## gas-phase reaction Ba(MeCp)2 → Ba(MeCp) + MeCp
a collision-limit estimate on r²SCAN-D4//PBE0-D3(BJ) results
remark: not checked against measurements
log10 of an upper bound on the high-pressure rate constant in s⁻¹ (200 °C): -18.3
log10 of an upper bound on the high-pressure rate constant in s⁻¹ (300 °C): -11.6
log10 of an upper bound on the high-pressure rate constant in s⁻¹ (400 °C): -6.9